First-principles data

crystal	symmetry	case	theory	result
AlB₂N₃	Cmc2₁, #36	at 16 GPa	r2SCAN meta-GGA	lattice parameter a 2.676 Å; lattice parameter b 14.46 Å; unit-cell parameter c 4.267 Å; density ρ 3.646 g/cm³; average nearest-neighbor distance ⟨dNN⟩ 1.589 Å
Ti₄CN₃	Pmmm, #47	-	r2SCAN meta-GGA	N(E) within ~0.4 eV of EF 0.361 states/eV per atom